Computed values

monoclinic Sr₂NbN₃ (010) (C2/c, no. 15) by r2SCAN+rVV10 → E_vac − E_VBM 2.5 eV
hexagonal Zr₃C₂Bi (P6₃/mmc, no. 194) by r2SCAN → net magnetization 0.0 μB per atom
Sr3Zn3Al (C2/m) by r2SCAN → bulk modulus B0 31 GPa
orthorhombic Ti₂Ga₃Al (Cmmm, no. 65) by r2SCAN → bulk modulus B0 117 GPa
tetragonal TcAlSi (I4mm, no. 107) by r2SCAN+rVV10 → enthalpy of formation -0.7 eV per atom
cubic Cu₂ZrGa (Fm3̄m, no. 225), spin-orbit: if heavy by r2SCAN → ω_log (r2SCAN, with any SOC correction) 9.9 meV, clean-limit London penetration depth (r2SCAN, with any spin-orbit correction) 43 nm, clean-limit coherence length (r2SCAN, with any SOC correction) 1189 nm, product λ⟨ω²⟩ of EPC constant and mean square phonon frequency in r2SCAN, with any SOC correction 90 meV²
orthorhombic YFe₅Ga₇ (Imm2, no. 44) by r2SCAN → enthalpy of formation -0.3 eV per atom
Na3TiF6 (P21/c) by r2SCAN+U, with HSE06's ε∞ → static dielectric constant ε0 10
orthorhombic silver thioarsenate (Pmn2₁, no. 31) by MPB, on r2SCAN with the gap of HSE06 → minimum waveguide pitch (two guides, λ = 1550 nm) 1452 nm
monoclinic Hg₂CdTe₃ (Cc, no. 9) by Boltzmann equation in the hybrid HSE06 (remark: k-mesh untested) → κ_lat anisotropy (most conductive over least conductive direction) at room temperature in HSE06 1.17, smallest principal value of the lattice thermal conductivity tensor at room temperature (HSE06) 1.04 W/m-K, HSE06-BTE ⟨κl⟩ at room temperature 1.16 W/m-K
cubic Hf₄MoIr₃ (321) (Im3̄m, no. 229) by r2SCAN → specific surface energy 2.4 J m-2
ZnAl2S4 (Fd-3m) by ensemble Monte Carlo (on r2SCAN's valleys corrected by HSE06) → transient electron drift velocity averaged over the initial 50 nm at 100 kV/cm 0.845 10⁷ cm/s, electron drift velocity under an applied field of 100 kV/cm 0.89 10⁷ cm/s
orthorhombic TmZr₂Sn (Cmcm, no. 63) by r2SCAN with the coupling to phonons → electronic heat capacity coefficient γel (r2SCAN functional) 3.46 mJ/(mol K²)
orthorhombic Sc₃Sb₂Se (010) (Immm, no. 71) by r2SCAN+rVV10 → specific surface energy 0.7 J m-2
orthorhombic WPd₂ (Immm, no. 71) by PBEsol → bulk modulus B0 272 GPa
TaMn2B4 (Immm) by r2SCAN → mean atomic volume 9 Å³/atom
zinc-blende AlP (F-43m) by HSE06 → mean atomic volume 21 Å³/atom
wurtz-stannite Ag₂HgGeS₄ (010) (Pmn2₁, no. 31) by r2SCAN+rVV10 → specific surface energy 0.3 J m-2
CaAl2O4 (P21/m) by Boltzmann equation in the hybrid HSE06 → wave-like tunneling fraction of κL at room temperature from the Boltzmann transport equation with HSE06 3.62 %, lattice thermal conductivity anisotropy ratio κ_max/κ_min at room temperature (BTE, HSE06) 1.81, HSE06-BTE phonon thermal conductivity at room temperature, minimised over all directions 11.57 W/m-K, mean frequency-normalised phonon linewidth at room temperature from HSE06 Boltzmann transport 1.10 %, Tr(κph)/3 at room temperature at the HSE06 level 15.97 W/m-K
rhombohedral CaBi₂Se₄ (R3̄m, no. 166) by derived from AMSET without the carriers' screening of phonons (r2SCAN's bands fitted to HSE06's, with spin-orbit coupling), and from the phonons' Boltzmann equation (r2SCAN+rVV10) → peak p-type ZT at 600 K with the lattice thermal conductivity scaled from 300 K 0.091
monoclinic AsTeSe₃ (012) (P2₁/m, no. 11) by r2SCAN+rVV10 (remark: perhaps lowered by a distortion) → specific surface energy 0.2 J m-2
Ta2Se3 (P21/m) by r2SCAN+rVV10 → ρ 9.98 g cm⁻³, decomposition energy (negative if stable) 7 meV atom⁻¹, cohesive energy per atom 5.83 eV per atom, total density of states (TDOS) at EF 0.38 per eV per atom [experiment: density 10.04 g/cm³ (Mo2S3 type, X-ray density, X-ray diffraction)]
monoclinic KTbPdO₃ (C2/m, no. 12) by HSE06 → clamped-ion dielectric permittivity ε(∞) 4.27, lowest optical phonon frequency ω_opt(Γ) 74 cm⁻¹, highest Γ-point phonon frequency including LO–TO splitting 799 cm⁻¹
orthorhombic TiWB₃ (Cmcm, no. 63) by r2SCAN → net magnetization 0.0 μB per atom